Simulation summary

rhombohedral LuAl₃O₆ (lutetium aluminum oxide) (R3) | mBJ (remark: doubtful) | hole mass (harmonic mean over directions): 3.863 m_e
NaLiFe2F6 (Amm2), -2% uniaxial strain along [001] | DFT-PBEsol | lattice constant a: 7.482 Å | lattice constant b: 2.841 Å | lattice constant c: 9.974 Å | density: 4.003 g/cm³ | mean distance to the nearest neighbour: 2.067 Å | shortest distance from Fe to its first shell of neighbours: 2.049 Å